DFT results

intermetallic BaScAu(100) slab [P4/nmm, No. 129], 12.0 Å film
functional: HSE03+SOC
remark: doubtful: it includes the strain energy of another functional's geometry
surface energy: 0.7 J/m^2

Sc2NO [C2/c], (001) surface, 11.1 Å film
functional: DFT (PBEsol)
remark: doubtful: the cell isn't fully relaxed
surface energy: 1.4 J/m^2

CaZn [Pm-3m], (110) surface, 15.3 Å film
functional: DFT (r2SCAN)
surface energy: 0.7 J/m^2

Au3Ag2 [P4/m], (110) surface, 4.5 Å film
functional: hybrid DFT (HSE06)
remark: doubtful: it includes the strain energy of another functional's geometry
surface energy: 1.0 J/m^2

Ba5Ga2Bi5 [C2/m], (110) surface, 4.5 Å film
functional: DFT (PBEsol)
surface energy: 0.6 J/m^2

strontium copper platinum germanide (SrCuPtGe2) [I-4m2, No. 119], (100)-oriented surface, 10.7 Å film
functional: HISS
remark: doubtful: it includes the strain energy of another functional's geometry
surface energy: 1.0 J/m^2

intermetallic Hf2Co2Au(100) slab [P4/mbm, No. 127], 10.4 Å film
functional: DFT (PBEsol)
surface energy: 2.2 J/m^2

Ba2CaS3 [Immm], (100) surface, 8.6 Å film
functional: PET-MAD-S 1.6+D3(BJ) (machine-learned potential)
surface energy: 0.9 J/m^2

intermetallic Co2AgAl3(110) slab [P4/mmm, No. 123], 6.0 Å film
functional: DFT (PBEsol)
surface energy: 1.9 J/m^2

LaFe2PN(100) slab [Cmcm, No. 63], 3.7 Å film
functional: DFT (PBEsol)
surface energy: 1.8 J/m^2

intermetallic LaScGa2(110) slab [Fm-3m, No. 225], 12.5 Å film
functional: r²SCAN+SOC
remark: doubtful: it includes the strain energy of another functional's geometry
surface energy: 1.0 J/m^2

intermetallic VPt8(110) slab [I4/mmm, No. 139], 5.9 Å film
functional: WC
remark: doubtful: it includes the strain energy of another functional's geometry
surface energy: 2.2 J/m^2

SrCa3Zn2 [P4mm], (110) surface, 10.5 Å film
functional: hybrid DFT (HSE06)
remark: doubtful: it includes the strain energy of another functional's geometry
surface energy: 0.5 J/m^2

ordered TaW0.5Mo1.5N2(110) slab [P4mm, No. 99], 8.5 Å film
functional: DFT (r2SCAN)
surface energy: 2.2 J/m^2

intermetallic CrIr(11-20) slab [P-6m2, No. 187], 9.3 Å film
functional: hybrid DFT (HSE06)
remark: doubtful: it includes the strain energy of another functional's geometry
surface energy: 3.0 J/m^2

Ag4Cu [Cmcm], (001) surface, 4.0 Å film
functional: DFT (r2SCAN)
surface energy: 1.1 J/m^2

silver tin antimonide (AgSnSb) [F-43m, No. 216], (110)-oriented surface, 11.9 Å film
functional: DFT (r2SCAN)
surface energy: 0.4 J/m^2

cubic TiAl3(111) slab, 6.8 Å film
functional: hybrid DFT (HSE06)
remark: doubtful: it includes the strain energy of another functional's geometry
surface energy: 1.1 J/m^2

cobalt silver selenide (Co4AgSe8) [F-43m, No. 216], (001)-oriented surface, 5.0 Å film
functional: hybrid DFT (HSE06)
remark: doubtful: it includes the strain energy of another functional's geometry
surface energy: 0.7 J/m^2

CeCoGeH [P4/nmm], (101) surface, 10.4 Å film
functional: DFT (r2SCAN)
surface energy: 1.4 J/m^2

intermetallic SrCaAg(100) slab [I4mm, No. 107], 9.5 Å film
functional: DFT (LDA)
surface energy: 1.0 J/m^2

intermetallic Pd2Cu2InSn(100) slab [I4mm, No. 107], 7.5 Å film
functional: DFT (PBEsol)
surface energy: 1.2 J/m^2

CrB-type ZrSi(100) slab, 7.5 Å film
functional: BLYP
remark: doubtful: it includes the strain energy of another functional's geometry
surface energy: 1.7 J/m^2

zirconium platinum silicide (Zr4PtSi) [P4/mcc, No. 124], (101)-oriented surface, 8.3 Å film
functional: DFT (PBEsol)
surface energy: 2.0 J/m^2

VMo6 [R-3m], (10-11) surface, 7.5 Å film
functional: HSE12s
remark: doubtful: it includes the strain energy of another functional's geometry
surface energy: 3.6 J/m^2

CaCo2SiP(100) slab [I4mm, No. 107], 3.8 Å film
functional: MACE-MPA-0 (machine-learned potential)
surface energy: 1.5 J/m^2

barium chromium sulfide (BaCrS2) [P4/nmm, No. 129], (100)-oriented surface, 4.5 Å film
functional: SevenNet-l3i5 (machine-learned potential)
surface energy: 0.4 J/m^2

V2CSn MAX phase [P63/mmc], (11-20) surface, 7.7 Å film
functional: hybrid DFT (HSE06)
remark: doubtful: it includes the strain energy of another functional's geometry
surface energy: 2.0 J/m^2

intermetallic HfCu2(10-11) slab [P6/mmm, No. 191], 11.2 Å film
functional: HSEsol
remark: doubtful: it includes the strain energy of another functional's geometry
surface energy: 1.9 J/m^2

magnesium yttrium carbide (Mg2Y6C) [C2/m, No. 12], (001)-oriented surface, 22.7 Å film
functional: PET-OMat-S (machine-learned potential)
surface energy: 0.7 J/m^2

yttrium titanium nitride (Y5TiN6) [C2/m, No. 12], (010)-oriented surface, 5.0 Å film
functional: DFT (LDA)
remark: doubtful: it includes the strain energy of another functional's geometry
surface energy: 2.6 J/m^2

Au3SnBi3 [R-3], (0001) surface, 11.3 Å film
functional: hybrid DFT (HSE06)
remark: doubtful: it includes the strain energy of another functional's geometry
surface energy: 0.2 J/m^2